First-principles data

* rubidium tetrabromoaurate (RbAuBr<sub>4</sub>) (space group P2<sub>1</sub>/c, no. 14), (0 0 1) slab, slab thickness = 4.4 Å: mBEEF VBM depth below vacuum 7.05 eV
* CuNiPd (space group I4mm, no. 107), neutral Cu-site vacancy (VCu), 27-atom supercell, elemental reference states: PET-OMat-S (machine-learned potential) energy of formation 1.46 eV
* ordered In<sub>0.4</sub>Ga<sub>0.4</sub>Al<sub>0.2</sub>Sb(1 0 0) (space group I-4m2, no. 119), slab thickness = 4.4 Å: r2SCAN VBM depth below vacuum 5.03 eV
* ordered TlBr<sub>0.8</sub>I<sub>0.2</sub> (space group C2/m, no. 12): r2SCAN (remark: doubtful) m<sub>h</sub>* (harmonic average over directions) 0.441 mₑ
* MgCdZn8Te10 (space group P1), neutral Zn-on-Te antisite (site 8 of 10), 40-atom cell: r2SCAN average outward displacement of the defect's nearest neighbors -0.008 angstrom, greatest distance moved by any host atom 0.326 angstrom
* Hf<sub>3</sub>Y<sub>3</sub>La (space group Amm2, no. 38): HSE06 calculated E<sub>gap</sub> 0.00 eV
* double perovskite PtNiLa<sub>2</sub>O<sub>6</sub>(0 1 0), slab thickness = 8.5 Å: r2SCAN mean nearest-neighbor separation 2.031 angstrom, geometric slab thickness excluding atomic radii 7.781 angstrom, shortest interatomic contact 1.831 angstrom
* Ta2VFe (space group Pm-3m): PET-OMat-S (machine-learned potential) heat of formation -0.11 eV atom⁻¹
* beta-lead(IV) oxide(0 0 1), slab thickness = 8.5 Å: SCAN conduction band minimum below the vacuum level 6.71 eV
* Sc4AgCu2Ga (space group R-3m): HSE06 density of states within about 0.4 eV of the Fermi energy 0.556 states/eV per atom
* In<sub>3</sub>Pd<sub>2</sub> (space group P-3m1, no. 164), Pd-site Y (YPd), with 16.7% yttrium: vdW-DF3-opt2 density of states within about 0.4 eV of the Fermi energy 0.418 states/eV per atom
* ZnSr<sub>2</sub>Ba, (110)-cut slab, approximately 8 Å thick, indexed in the ordered unit cell, with K on the outermost Ba sites: PBEsol work function 2.54 eV